Simulation summary

Task: estimate the DFT (PBE) result for a two-dimensional crystal of WSe2 (tungsten selenide).
Answer: mean NN distance 2.548 Å, geometric thickness (center to center of the outermost atoms) 3.358 Å, cell length a 3.319 Å and mean distance d_avg of the 3 nearest atoms from the Se site 2.548 Å

Q: What does DFT (PBEsol) give for a two-dimensional crystal of W2MoS6 (tungsten molybdenum sulfide) (under an in-plane biaxial strain of +1%)?
A: The mean NN distance is 2.401 Å, the geometric thickness (center to center of the outermost atoms) is 3.112 Å, the shortest S nearest-neighbour distance is 2.396 Å and the longest S–X distance (X = first-shell neighbor) is 2.407 Å.

Q: What does DFT (PBEsol) give for ordered In0.4Al0.6As (space group I-4m2, no. 119) (+2.25% shear, axes [100] and [001])?
A: The mean NN distance is 2.494 Å, the shortest Al nearest-neighbour distance is 2.461 Å and the longest Al–X distance (X = first-shell neighbor) is 2.493 Å.

Q: What does DFT (PBEsol) give for the Ni-Ru compound NiRu (space group Pm-3m, no. 221) (lattice parameters set to NiAl values)?
A: The mean NN distance is 2.479 Å and the mean distance d_avg of the 8 nearest atoms from the Ru site is 2.479 Å.

Q: What does DFT (PBE) give for MgHfTa2O8 (magnesium hafnium tantalum oxide) (space group C2, no. 5) (+1% [001] uniaxial strain, lateral dimensions fixed)?
A: The mean NN distance is 1.955 Å, the shortest Mg nearest-neighbour distance is 2.107 Å and the longest Mg–X distance (X = first-shell neighbor) is 2.285 Å.

Task: estimate the DFT-LDA result for a sheet of BiSbTe3 (+3.2% biaxial strain in its plane).
Answer: mean NN distance 3.027 Å, geometric thickness (center to center of the outermost atoms) 7.165 Å, shortest Te nearest-neighbour distance 2.962 Å and longest Te–X distance (X = first-shell neighbor) 3.206 Å

Task: estimate the DFT (PBEsol) result for ordered Ti0.75Zr0.25Si (space group Pmmm, no. 47) ((010)-plane biaxial strain: +1.6%, cell clamped out of plane).
Answer: mean NN distance 2.674 Å, shortest Si nearest-neighbour distance 2.642 Å and longest Si–X distance (X = first-shell neighbor) 2.931 Å

Q: What does DFT (PBE) give for a sheet of Bi3AsSe3Te3?
A: The mean NN distance is 2.856 Å, the geometric thickness (center to center of the outermost atoms) is 7.521 Å, the cell length a is 4.210 Å, the b lattice parameter is 7.332 Å and the mean distance d_avg of the 6 nearest atoms from the As site is 2.966 Å.

Q: What does DFT (PBEsol) give for Fe2PtNi (space group Pmmm) (on the lattice of Fe2PtPd)?
A: The mean NN distance is 2.586 Å and the mean distance d_avg of the 12 nearest atoms from the Ni site is 2.639 Å.

Q: What does DFT (PBEsol) give for Re3N (space group P-6m2) (+3% biaxial strain in the (11-20) plane, other dimensions held)?
A: The mean NN distance is 2.326 Å, the shortest N nearest-neighbour distance is 2.186 Å and the longest N–X distance (X = first-shell neighbor) is 2.209 Å.

Task: estimate the DFT (PBEsol) result for VIr3 (space group Pm-3m) (on the lattice of VPt3).
Answer: mean NN distance 2.735 Å and mean distance d_avg of the 12 nearest atoms from the Ir site 2.735 Å

Task: estimate the DFT (PBE) result for ordered Ta0.5Nb0.5P (space group Imm2, no. 44) (+4.5% shear, axes [010] and [100]).
Answer: mean NN distance 2.496 Å, shortest Ta nearest-neighbour distance 2.496 Å and longest Ta–X distance (X = first-shell neighbor) 2.596 Å

Q: What does rev-vdW-DF2 give for W3MoTe8 (space group Pmm2) (+3% biaxial strain in the (010) plane, other dimensions held)?
A: The mean NN distance is 2.756 Å, the shortest Mo nearest-neighbour distance is 2.755 Å and the longest Mo–X distance (X = first-shell neighbor) is 2.758 Å.

Q: What does PBE+D3(BJ) give for ZrSSe (space group P21/m) (on the lattice of SnSSe)?
A: The mean NN distance is 2.605 Å and the mean distance d_avg of the 6 nearest atoms from the Zr site is 2.637 Å.

Task: estimate the DFT (PBEsol) result for Pd4Ni4Ge3Si5 (space group Pm, no. 6) (lattice parameters set to Co4Ni4Ge3Si5 values).
Answer: mean NN distance 2.268 Å and average Pd-site bond length (first coordination sphere) 2.452 Å

Q: What does r2SCAN meta-GGA give for a two-dimensional crystal of SnZnTe2 (tin zinc telluride)?
A: The mean NN distance is 2.720 Å, the geometric thickness (center to center of the outermost atoms) is 5.070 Å, the cell length a is 4.292 Å and the mean distance d_avg of the 3 nearest atoms from the Te site is 2.758 Å.

Q: What does DFT (PBEsol) give for the Pt-Zn-Sn compound Pt3Zn3Sn2 (space group Pmm2, no. 25) ((010)-plane biaxial strain: +2%, cell clamped out of plane)?
A: The mean NN distance is 2.658 Å, the shortest Sn nearest-neighbour distance is 2.807 Å and the longest Sn–X distance (X = first-shell neighbor) is 3.321 Å.

Task: estimate the DFT (PBEsol) result for MgZnO2 (space group R3m) (+2.4% biaxial strain in the (0001) plane, other dimensions held).
Answer: mean NN distance 1.998 Å, shortest Zn nearest-neighbour distance 1.994 Å and longest Zn–X distance (X = first-shell neighbor) 2.015 Å

Q: What does DFT-LDA give for HfMoN2 (hafnium molybdenum nitride) (space group P-3m1, no. 164) ((0001)-plane biaxial strain: +2%, cell clamped out of plane)?
A: The mean NN distance is 2.222 Å, the shortest Hf nearest-neighbour distance is 2.255 Å and the longest Hf–X distance (X = first-shell neighbor) is 2.255 Å.

Q: What does r2SCAN meta-GGA give for Ga6P2As3Sb (space group Cm) (+2.25% shear strain between [100] and [010])?
A: The mean NN distance is 2.417 Å, the shortest P nearest-neighbour distance is 2.358 Å and the longest P–X distance (X = first-shell neighbor) is 2.432 Å.

Task: estimate the DFT (PBE) result for GaAl2P3 (gallium aluminum phosphide) (space group Imm2, no. 44) (lattice parameters set to GaAl2As3 values).
Answer: mean NN distance 2.480 Å and mean distance d_avg of the 4 nearest atoms from the P site 2.483 Å

Task: estimate the DFT (PBE) result for WTiV2O8 (tungsten titanium vanadium oxide) (space group Pm, no. 6) (+1.8% shear, axes [010] and [001]).
Answer: mean NN distance 1.920 Å, shortest W nearest-neighbour distance 1.893 Å and longest W–X distance (X = first-shell neighbor) 2.019 Å

Task: estimate the DFT (PBEsol) result for Rb2O6IBr (space group Cm, no. 8) (lattice parameters set to Cs2O6IBr values) (remark: doubtful).
Answer: mean NN distance 2.022 Å

Task: estimate the r2SCAN meta-GGA result for a two-dimensional crystal of TiPtS2Se2.
Answer: mean NN distance 2.408 Å, geometric thickness (center to center of the outermost atoms) 3.151 Å, cell length a 3.550 Å, b lattice parameter 5.928 Å and mean distance d_avg of the 6 nearest atoms from the Ti site 2.505 Å